First-principles data

| Compound | Symmetry | Functional | Result |
|---|---|---|---|
| InLa5S8 | I-4 | r2SCAN meta-GGA | pressure coefficient of the band gap dE_g/dP -76.8 meV/GPa; calculated band-gap deformation potential dE_g/d ln V 5.08 eV; calculated volume deformation potential of the minimum direct band gap 3.65 eV; bulk modulus 66.2 GPa |
| Al2CrF9 | P-3m1 | r2SCAN+U | pressure coefficient of the band gap dE_g/dP 25.5 meV/GPa; calculated band-gap deformation potential dE_g/d ln V -3.35 eV; calculated volume deformation potential of the minimum direct band gap -3.35 eV; logarithmic volume derivative of the magnetic moment 0.05; bulk modulus 132 GPa |
| S4Sn3Sr | Pm | r2SCAN+rVV10 | pressure coefficient of the band gap dE_g/dP -6.1 meV/GPa; calculated band-gap deformation potential dE_g/d ln V 0.25 eV; calculated volume deformation potential of the minimum direct band gap 0.46 eV; bulk modulus 40.9 GPa |
| C13H14O3 | P-1 | r2SCAN+rVV10 | pressure coefficient of the band gap dE_g/dP -77.7 meV/GPa; calculated band-gap deformation potential dE_g/d ln V 0.92 eV; calculated volume deformation potential of the minimum direct band gap 0.79 eV; bulk modulus 11.8 GPa |
| C14H13PS | P21 | r2SCAN+rVV10 | pressure coefficient of the band gap dE_g/dP -67.3 meV/GPa; calculated band-gap deformation potential dE_g/d ln V 0.69 eV; calculated volume deformation potential of the minimum direct band gap 0.62 eV; bulk modulus 10.3 GPa |
| LaN6Y5 | C2/m | r2SCAN meta-GGA | pressure coefficient of the band gap dE_g/dP -10.0 meV/GPa; calculated band-gap deformation potential dE_g/d ln V 1.61 eV; calculated volume deformation potential of the minimum direct band gap 2.86 eV; bulk modulus 161 GPa |
| AgGaTeSe | I212121 | r2SCAN+rVV10 | pressure coefficient of the band gap dE_g/dP 54.9 meV/GPa; calculated band-gap deformation potential dE_g/d ln V -2.91 eV; calculated volume deformation potential of the minimum direct band gap -2.91 eV; bulk modulus 53.0 GPa |
| Ag4Ge2HgS7 | Cc | r2SCAN meta-GGA | pressure coefficient of the band gap dE_g/dP 42.5 meV/GPa; calculated band-gap deformation potential dE_g/d ln V -2.14 eV; calculated volume deformation potential of the minimum direct band gap -2.90 eV; bulk modulus 50.2 GPa |